pristine Ru(0001), reaction [C6H6N]* + AlMe3 → Me* + [C6H6N]AlMe2* (AlMe3 = trimethylaluminium) at a full inhibitor layer of aniline (bound by aniline → C6H6N* + ½ H2; 1.9 per nm²), 1.57 nm² surface unit cell, gas-phase pressure of 10 Pa by transition-state theory on r2SCAN+rVV10 (remark: not checked against measurements; a higher saddle may lie on the way; from a constrained structure, not a true saddle; with estimated vibrations) -> log10 of the prefactor of the reaction from the adsorbed state in s⁻¹ at 250 °C 13.1, log10 of the forward rate constant from the adsorbed state (s⁻¹) at 250 °C 8.8
the third transition state in the aqueous cleavage of the Ge-O bond of Ge(OH)3-OSiH3 (a cluster model of SiGe's oxide) by water, 3 further explicit waters, in pure water, associative path; at this point: H transfer by B3LYP-D4/C-PCM -> Ge–O_LG distance (LG: leaving group) 1.991 Å, imag. freq. (abs. value) 528 cm-1
Ba-Nb co-doped m-ZrO2 (P21/c), 3.12 cat% Ba and 6.25 cat% Nb, cell and ions relaxed to zero stress, single Zr29Nb2BaO64 SQS cell by DFT (LDA) (remark: not checked against measurements) -> shortest edge length of the pseudo-cubic unit cell 5.094 Å, intermediate pseudo-cubic cell parameter 5.196 Å, pseudocubic long-axis length 5.232 Å
Ag [Fm-3m], Sn on Ag's site at the top of the slip by 1/6[11-2] on (111) by DFT-r2SCAN (remark: not checked against measurements) -> segregation energy at the site closest to the fault plane (negative = bound) -0.044 eV, change in fault energy per 1% of sites, estimated for a dilute random solid solution -0.9 mJ/m²
gaseous InMe(CF3), name: methyl(trifluoromethyl)indium by ωB97X-D3(BJ) -> ZPVE 1.303 eV
As on the Si site at the coincidence interface between tetragonal WSi2(110) and Ta-terminated TaN(0001) in the WC structure, areal solute density 1/0.71 nm⁻², commensurate 4:9 surface cells, θ = 0.2°, ε(TaN) = 3.1%, 2.3% by RPBE (remark: the same calculation in r2SCAN missed its lab check; an idealized interface, with no sites tried inside the TaN; the conductor would break within itself first) -> change in ideal work of separation per segregant atom, Rice-Wang thermodynamic model, segregant on the WSi2 fracture surface (negative if embrittling) -0.94 eV
bare Pt(111) surface, O atom (bonded to 3 Pt of the surface) of the adsorbed product of the step MoO2Cl2 → MoOCl2* + O*, surface coverage 0.94 nm⁻² by r2SCAN ΔSCF on r2SCAN+rVV10 geometries (remark: not checked against measurements; the program warned about the relaxation's electronic state; the product may have lower forms) -> O 1s binding energy shift relative to O bonded to Mo in gas-phase MoO2Cl2 (work function of the adsorbate-free surface added) -2.72 eV, initial-state part of BE(O 1s) + Φ(adsorbate-free surface) − BE(1s of Mo-bonded O in MoO2Cl2 gas) 0.99 eV, final-state component ΔE_final of the O 1s shift from O bonded to Mo in MoO2Cl2 gas, after addition of the work function of the surface without adsorbate -3.71 eV
the gas-phase dissociation SnMe2Et⁻ → SnMe2 + C2H5⁻ by ωB97M-V//ωB97X-D3(BJ) (remark: not checked against measurements) -> ΔE_diss(0 K) 3.30 eV
hydroxylated (010) face of beta-Ga2O3 bearing 5.8 terminal and 5.8 bridging OH groups per square nanometer, Cl atom (in ClMoO2; bonded to Mo) of the adsorbed product of the step O-H* + MoO2Cl2 → O-MoO2Cl* + HCl, surface coverage 0.73 nm⁻² by HSE06 ΔSCF on r2SCAN+rVV10 geometries (remark: not checked against measurements; the product may have lower forms) -> Cl 2p3/2 core-level shift with respect to Mo-bound Cl in gaseous MoO2Cl2 -2.33 eV
the aqueous cleavage of the Si-H bond of Si(OSiH3)2(SiH3)-H (a cluster model of silicon's native oxide) by OH⁻, 3 further explicit waters, etchant at 1 mol/L, associative path by B3LYP-D4/C-PCM (remark: this method missed its lab check) -> free energy rise between the two structures that determine the ωB97M-V barrier (25 °C) 46.5 kJ/mol
Cl atom elimination from MoH2Cl2 upon gas-phase electron capture to leave the MoH2Cl⁻ anion by B2GP-PLYP-D3(BJ)//ωB97X-D3(BJ) (remark: not checked against measurements) -> thermochemical threshold at 0 K 2.13 eV
polar orthorhombic (Pca21) HfO2 with Ti on 12.5% of the cation sites, stress-free, one quasi-random Hf28Ti4O64 cell by DFT-r2SCAN (remark: not checked against measurements) -> isotropic aggregate bulk modulus, (K_V + K_R)/2 164 GPa, isotropic aggregate shear modulus, (G_V + G_R)/2 106 GPa
TiN(100) (clean surface), reaction MoF6 → MoF5* + F* at a full inhibitor layer of 3-hexyne (bound by hexyne → C6H9* + ½ H2; 2.8 per nm²), 1.78 nm² surface unit cell, gas-phase pressure of 10 Pa by transition-state theory on rev-vdW-DF2//r2SCAN+rVV10 (remark: not checked against measurements; its electronic state is in doubt; no saddle was found; the products lie above the transition state; with estimated vibrations) -> log10 of the site-normalised forward rate (s⁻¹) at 400 °C, reverse step neglected 4.1
amorphous In-Ga-Zn oxide (In:Ga:Zn = 1:2:1), O atom (neighbours Ga at 1.81 Å (which has 4 O), Ga at 1.89 Å (5 O), Zn at 2.07 Å (5 O), Zn at 2.43 Å (5 O); 2.55 Å from the defect) at an O vacancy holding one H (charge -1; as H on metal; the missing O was bonded to 1 In, 2 Ga and 1 Zn; nearest metals Ga at 1.6 Å, In at 1.8 Å, Ga at 2.1 Å, Zn at 2.6 Å and Zn at 3.6 Å) by HSE06 on r2SCAN geometries (remark: such values missed their lab check; a learned potential made the glass; metals trap two of the electrons, and in HSE06 such forms are almost never as stable as charge +1) -> ¹⁷O quadrupole coupling C_Q (eQV_zz/h) -4.83 MHz, EFG asymmetry parameter η 0.82
the gas-phase dissociative ionization e⁻ + InMeF(dmp) → InF(dmp)⁺ + CH3 + 2 e⁻, dmp: 3-dimethylaminopropyl by ωB97M-V//ωB97X-D3(BJ) (remark: not checked against measurements) -> thermochemical threshold at 0 K 8.77 eV
monoclinic HfO2, diffusion of interstitial Br, path: the lowest for long-range travel within one plane, charge +1 by DFT-PBEsol (remark: a rival form or path lies close; not checked against measurements) -> ΔP_min, lowest principal value of the transition-state elastic dipole tensor less the orientational average of the ground-state one (P > 0 for expansion) -10.3 eV, intermediate principal value of the saddle-point elastic dipole tensor relative to the orientation-averaged ground state (positive = expansive) 11.0 eV, largest principal value of the saddle-point elastic dipole tensor relative to the orientationally averaged ground-state dipole tensor (positive for lattice expansion) 23.9 eV
protolytic elimination of HBr from TiBr4 + H2O2 to form Ti(OOH)Br3 in the gas phase by transition-state theory with Eckart tunneling on CCSD(T)//ωB97X-D3(BJ) (remark: the same calculation in ωB97M-V missed its lab check on rates; its basis overbinds saddles with such heavy atoms, so the barrier is probably too low) -> log₁₀ of the rate coefficient in cm³ molecule⁻¹ s⁻¹ at 100 °C in the high-pressure limit -17.6, log₁₀ of the rate coefficient in cm³ molecule⁻¹ s⁻¹ at 200 °C in the high-pressure limit -16.9, log₁₀ of the rate coefficient in cm³ molecule⁻¹ s⁻¹ at 300 °C in the high-pressure limit -16.4, log₁₀ of the rate coefficient in cm³ molecule⁻¹ s⁻¹ at 400 °C in the high-pressure limit -16.0
Cl_O in a-In2O3, avg. over sites by DD-PBE0 (remark: a learned potential made the glass; not checked against measurements; the sites that gave a value needn't be typical) -> reaction energy for filling the oxygen vacancy with ½Cl2 (charge state 0 → +1, Fermi level at the CBM, negative if favorable) -1.36 eV, reaction energy for filling the oxygen vacancy with ½Cl2 (charge state +2 → +1, Fermi level at the CBM, negative if favorable) -1.20 eV
a-TiO2 (4.1 OH/nm²), bis(cyclopentadienyl)dimethylhafnium adsorbed, simulation cell cross-section 1.46 nm² by transition-state theory on HSE06-D3(BJ)//r2SCAN+rVV10 (remark: not checked against measurements; one patch of a glass that a learned potential made) -> Arrhenius activation energy of molecular desorption at 250 °C 1.25 eV, lg(k_des/s⁻¹), molecular desorption, T = 150 °C 3.2, lg(k_des/s⁻¹), molecular desorption, T = 250 °C 6.0, lg(k_des/s⁻¹), molecular desorption, T = 350 °C 8.0, lg(k_des/s⁻¹), molecular desorption, T = 450 °C 9.3
indium zinc oxide (amorphous, 1 In per 2 Zn), O atom (neighbours Zn at 2.09 Å (which has 4 O), In at 2.12 Å (5 O), Zn at 2.12 Å (4 O), In at 2.14 Å (6 O); 2.45 Å from the defect) at an O vacancy holding one H (charge +1; as H on metal; the missing O was bonded to 1 In and 2 Zn; nearest metals Zn at 1.9 Å, In at 2.0 Å, Zn at 2.0 Å, In at 3.2 Å and Zn at 3.3 Å) by DFT-r2SCAN (remark: not checked against measurements; a learned potential made the glass; without the cell's charged background, about 0.2 eV higher per unit of positive charge; with the core hole its sign may differ) -> initial-state O 1s core-level binding energy shift relative to the O average in the defect-free film 0.37 eV, O 1s binding energy shift without final-state effects, relative to the same atom in the absence of the defect 0.44 eV
amorphous oxide with a metal composition of In:Ga:Zn = 2:1:1, H atom (of a hydroxyl; nearest O at 0.992 and 1.74 Å; its O has Ga at 1.95 Å (which has 4 O), Zn at 2.08 Å (4 O), Zn at 2.10 Å (5 O)) at interstitial H (charge -1; as a hydroxyl; nearest metals Ga at 2.3 Å, Ga at 2.4 Å, Zn at 2.6 Å, Zn at 2.6 Å and Zn at 2.6 Å) by DFT-r2SCAN (remark: such values missed their lab check, which had only other elements; a learned potential made the glass; it may ionize in a larger cell; metals trap two of the electrons, and in HSE06 such forms are almost never as stable as charge +1) -> ²H quadrupole coupling C_Q (eQV_zz/h) 0.209 MHz, EFG asymmetry parameter η 0.09
O vacancy holding one H in amorphous In-Ga oxide (In:Ga = 1:1), charge state +1, H bonded to Ga (1.66 Å) and In (1.96 Å), closest O 2.58 Å away from H by DFT-r2SCAN (remark: a learned potential made the glass; this method's wavenumbers just missed their lab check) -> wavenumber of the stiffest harmonic H mode 1609 cm-1, Bader charge of H -0.47 e
gas-phase dissociative electron attachment e⁻ + Mo(C4H6) → Mo⁻ + 1,3-C4H6, ligand: butadiene by r2SCAN-D4//ωB97X-D3(BJ) (remark: not checked against measurements; a ground state's spin is unsure) -> thermochemical threshold at 0 K 0.78 eV
RuH* + H* → Ru* + H2* step on the Al-terminated (100) facet of RuAl by optB88-vdW//rev-vdW-DF2 (remark: the same calculation in rev-vdW-DF2 missed its lab check; the saddle is only one stage's, and another may be higher; DFT didn't follow the whole path; the top lies below the separated reactants or products) -> E_TS − E_IS, with the reactants adsorbed separately as the initial state 0.12 eV
SiF2* on the Ni-terminated δ-Ni2Si(100) surface (axes b < a < c) by rev-vdW-DF2 (remark: this method missed its lab check) -> adsorption energy E_ads (negative = bound) -2.24 eV, energy of formation from HF(g), SiH4(g) and H2(g) -3.34 eV
Al(CH2CHCH2)Cl* dissociation into AlCl* and CH2CHCH2* on the Al/Co-terminated CoAl(110) surface by harmonic transition-state theory on optB88-vdW//rev-vdW-DF2 (remark: the same calculation in rev-vdW-DF2 missed its lab check on barriers) -> log10(k_f/s⁻¹) at 200 °C 11.3, log10(k_f/s⁻¹) at 300 °C 11.6, log10(k_f/s⁻¹) at 400 °C 11.7, base-10 logarithm of the per-site reverse rate constant in s⁻¹ at 300 °C and unit coverages 8.7
Zr(NEtMe)4 adsorbed on bare Ir(111), coverage 0.63 per nm², intact by rev-vdW-DF2 -> d_min(Zr_ads-Ir_surf) 2.88 Å
Si-terminated TaSi2(10-12) slab with Sn substituted at one Si site 0.4 Å below the surface by rev-vdW-DF2 (remark: this method missed its lab check on pure metals) -> formation energy of substitutional Sn on the Si site (relative to bulk solid α-Sn and Si) -0.26 eV, E_segr from a like site at 4.2 Å depth to this site (negative if exothermic) -1.92 eV
an isolated pair of neutral C and Cr atoms, lowest electronic state found, head-on collision, by centre-of-mass energy by scalar-relativistic PBE0 (remark: not checked against measurements) -> closest-approach distance at 1 eV 1.238 Å, closest-approach distance at 3 eV 1.178 Å, closest-approach distance at 10 eV 1.054 Å, closest-approach distance at 30 eV 0.896 Å, closest-approach distance at 100 eV 0.702 Å, closest-approach distance at 300 eV 0.522 Å
a Ga dangling bond (backed by two As and one O) near the interface of Al2O3 on Ga-terminated GaAs(001), 0.5 Å into the GaAs from interface 2, the lower cation-terminated (001) face of GaAs against Al2O3, total charge +1, reaction: Ga-H + H in a bond of the channel → bare Ga + H2 by HISS (remark: one path at one site in one model; the bonds that change differ from those named; the reactants have a lower arrangement; not checked against measurements) -> energy of the reaction's starting state measured from an isolated uncharged dangling bond, H2 in vacuum and a hole at the GaAs valence-band top -0.56 eV
Ni2Al3 [P-3m1], C trapped at a vacancy of Al, the lowest of the inequivalent Al sites, C next to 4 Ni and 1 Al, including the vacancy's formation, C taken from diamond, removed Al referred to the pure element by PBEsol on rescaled r2SCAN geometries (remark: not checked against measurements) -> heat of solution without zero-point correction 4.32 eV
amorphous oxide with a metal composition of In:Ga:Zn = 3:1:1, In atom (bonded to 6 O at 2.08 to 2.27 Å), pristine, quenched model 1 by LAK on r2SCAN geometries (remark: such values missed their lab check, which had only other elements; a learned potential made the glass) -> indium-115 quadrupolar coupling C_Q 101 MHz